substitutional Sb at the Ge dangling-bond position (2 Ge + 1 O back bonds) near GeO₂/Ge(001), distance from interface 1 into the Ge: 0.8 Å | HSE06 (remark: one site in one model; this method missed its lab check) | Fermi-contact term A_iso for Sb-121, atom of highest spin density, q = +1: -211.5 MHz